Simulation summary

With r2SCAN, we obtain for an O atom (of a hydroxyl; neighbours Ga at 1.83 Å (which has 4 O), Ga at 1.93 Å (5 O); H at 1.019 Å; 1.02 Å from the defect) at interstitial H (charge -1; as a hydroxyl; nearest metals Ga at 2.2 Å, Ga at 2.7 Å, Ga at 3.0 Å, Ga at 3.2 Å and Ga at 3.3 Å) in am-Ga2O3 (remark: such values missed their lab check; a learned potential made the glass; metals trap two of the electrons, and in HSE06 such forms are almost never as stable as charge +1; includes a lasting rearrangement of the glass) a quadrupole coupling C_Q of ¹⁷O of 6.57 MHz and a field-gradient asymmetry η of 0.38.